First-principles data

CsBa14GdNi16O32 (space group Pm) by r²SCAN+U → formation energy -1.98 eV per atom
Na2PdPtIn (space group P3m1) by r²SCAN+rVV10 → formation energy -0.31 eV per atom